Calculated properties

r2SCAN+rVV10 gives the (001) surface of Cs2UF7 (P21/c) a surface energy per unit area of 0.23 J/m².

r2SCAN gives the (111) η6-Cu5Sn4 surface a surface energy per unit area of 0.88 J/m².

PBEsol predicts that the (10-14) ordered Hf0.5Zr0.5N surface (R-3m) has a surface energy per unit area of 1.66 J/m².

PBEsol gives the (105) Nb5 V2 surface (I4/mmm) a surface energy per unit area of 2.31 J/m².

r2SCAN+rVV10 predicts that the (10-1) Hg1 In4 Te3 surface (P2/c) has a surface energy per unit area of 0.37 J/m².

r2SCAN+rVV10 predicts that the (21-31) Ba3 O6 Se1 surface (R-3) has a surface energy per unit area of 0.90 J/m².

r2SCAN predicts that the (101) Al8 In3 Mo1 Sb12 surface (P1) has a surface energy per unit area of 0.56 J/m².

r2SCAN gives the (001) Ag1 Mg1 Zr1 surface (P4/nmm) a surface energy per unit area of 0.79 J/m².